Computed values

Compound; Symmetry; System; Method; Remark; Result
CrGaO3; R3c; Ge substituting for Ga, 12.5% Ge; optB86b-vdW+U; -; "net spin magnetisation per cell 25 Bohr magnetons; maximum site-projected spin moment 3.095 Bohr magnetons"
GeCr2SiSe6; -; substitutional gallium impurity at the silicon site (GaSi) in a sheet, substitution level 1/4; PBE; -; "net spin magnetisation per cell 23 Bohr magnetons; maximum site-projected spin moment 2.852 Bohr magnetons"
Na3LiI4; P-43m, cubic; substitutional cadmium impurity at the lithium site (CdLi), substitution level 1/4; PBE+D4; -; "net spin magnetisation per cell 0.996 Bohr magnetons; maximum site-projected spin moment 0.276 Bohr magnetons"
WMoSe2Te2; P-6m2, hexagonal; neutral molybdenum-site vacancy (VMo), 24-atom supercell, -0.75% in-plane biaxial strain, (0001)-oriented in the ordered crystal's frame; r²SCAN+rVV10; -; "net spin magnetisation per cell 2.047 Bohr magnetons; maximum site-projected spin moment 0.359 Bohr magnetons"
zinc blende AlN; -; neutral native nitrogen interstitial (N_i), periodic cell with 32 atoms; PBEsol; -; "net spin magnetisation per cell 1 Bohr magnetons; maximum site-projected spin moment 0.425 Bohr magnetons"
In3P2Sb; P3m1, trigonal; substitutional silicon impurity at the antimony site (SiSb), substitution level 1/4; r²SCANh; doubtful; "net spin magnetisation per cell 0.000 Bohr magnetons; maximum site-projected spin moment 0.000 Bohr magnetons"
Si2GeN4; P21/m, monoclinic; neutral germanium-site vacancy (VGe), periodic cell with 28 atoms; r2SCAN; -; net spin magnetisation per cell 4 Bohr magnetons
CdP2; Pna21; neutral P vacancy (site 1 of 2), 24-atom cell; r2SCAN; -; "net spin magnetisation per cell 0.999 Bohr magnetons; maximum site-projected spin moment 0.220 Bohr magnetons"
galena (PbS); Fm-3m; neutral S-on-Pb antisite, 32-atom cell; PBEsol; -; "net spin magnetisation per cell 2 Bohr magnetons; maximum site-projected spin moment 0.533 Bohr magnetons"
kesterite-type Cu2ZnSnS4; -; substitutional chromium impurity at the tin site (CrSn), substitution level 1/4; PBEsol; -; "net spin magnetisation per cell 1.998 Bohr magnetons; maximum site-projected spin moment 2.140 Bohr magnetons"
MgZnO2; C2/m, monoclinic; substitutional nitrogen impurity at the oxygen site (NO) (next to 3 Mg and 3 Zn), substitution level 1/16; PBEsol; -; "net spin magnetisation per cell 1 Bohr magnetons; maximum site-projected spin moment 0.279 Bohr magnetons"
WSSe; -; neutral W-on-S antisite in a sheet, 36-atom cell; PBE; -; "net spin magnetisation per cell 2 Bohr magnetons; maximum site-projected spin moment 1.435 Bohr magnetons"
B2 KCl; -; substitutional selenium impurity at the chlorine site (SeCl), substitution level 1/16; PBEsol; -; net spin magnetisation per cell 0.996 Bohr magnetons
Al4AsPSb2; Pm, monoclinic; substitutional tin impurity at the antimony site (SnSb) (site 2 of 2), substitution level 1/8; PBEsol; doubtful; "net spin magnetisation per cell 0.000 Bohr magnetons; maximum site-projected spin moment 0.000 Bohr magnetons"
Cs3CuO; P63/mmc, hexagonal; substitutional chlorine impurity at the oxygen site (ClO), substitution level 1/6; PBEsol; doubtful; "net spin magnetisation per cell 0.172 Bohr magnetons; maximum site-projected spin moment 0.004 Bohr magnetons"
Mg2CdO3; C2/m, monoclinic; substitutional phosphorus impurity at the oxygen site (PO) (next to 2 Cd and 4 Mg), 8.33% P doping; PBEsol; doubtful; "net spin magnetisation per cell 0.499 Bohr magnetons; maximum site-projected spin moment 0.121 Bohr magnetons"
Cd6Se5Te; P1, triclinic; neutral cadmium-site vacancy (VCd) (site 6 of 6), periodic cell with 24 atoms; MS2; doubtful: the moment doesn't fit the electron count, so bands are partly filled on this k-mesh; "net spin magnetisation per cell 1.556 Bohr magnetons; maximum site-projected spin moment 0.215 Bohr magnetons"
BaTiO3; Pm, monoclinic; neutral barium-site vacancy (VBa), periodic cell with 30 atoms; RPBE; doubtful: the moment doesn't fit the electron count, so bands are partly filled on this k-mesh; "net spin magnetisation per cell 1.55 Bohr magnetons; maximum site-projected spin moment 0.201 Bohr magnetons"
InGaAl2O6; R3, rhombohedral; neutral aluminum-site vacancy (VAl) (site 2 of 2), periodic cell with 40 atoms; r2SCAN; -; "net spin magnetisation per cell 3 Bohr magnetons; maximum site-projected spin moment 0.420 Bohr magnetons"
defect chalcopyrite CdGa2Se4; I-4, tetragonal; substitutional silver impurity at the cadmium site (AgCd), substitution level 1/5; TPSS; doubtful; "net spin magnetisation per cell 0.185 Bohr magnetons; maximum site-projected spin moment 0.027 Bohr magnetons"
beta-Si3N4; -; substitutional indium impurity at the silicon site (InSi), substitution level 1/12; SCAN; doubtful: the moment doesn't fit the electron count, so bands are partly filled on this k-mesh; "net spin magnetisation per cell 0.813 Bohr magnetons; maximum site-projected spin moment 0.167 Bohr magnetons"
rhombohedral BiFeO3; R3c, rhombohedral; substitutional cobalt impurity at the iron site (CoFe), substitution level 1/6; RPBE; -; "net spin magnetisation per cell 1 Bohr magnetons; maximum site-projected spin moment 3.796 Bohr magnetons"
TaNbP2O10; P4mm; neutral O vacancy (site 3 of 4), 28-atom cell; PBEsol; doubtful: the moment doesn't fit the electron count, so bands are partly filled on this k-mesh; "net spin magnetisation per cell 1.333 Bohr magnetons; maximum site-projected spin moment 0.285 Bohr magnetons"
Ge3Si3N8; P-6, hexagonal; substitutional aluminum impurity at the germanium site (AlGe), substitution level 1/6; PBEsol; doubtful: the moment doesn't fit the electron count, so bands are partly filled on this k-mesh; "net spin magnetisation per cell 0.772 Bohr magnetons; maximum site-projected spin moment 0.175 Bohr magnetons"